hexagonal GaN, Fe-S pair (Fe_Ga–S_N), charge 0, spin 2, about Cs symmetry, nucleus: Ga with 4 N at 1.90 to 1.97 Å, 3.27 Å from the atom with the most spin, mean of 2 alike by r²SCAN on HSE06 geometries (remark: the isotropic part lacks core polarization; in a test radical the isotropic part was over 25% off the all-electron value) -> A_iso(⁶⁹Ga) 10.3 MHz, b(⁶⁹Ga) (axial hf term, A∥ = a + 2b) 0.76 MHz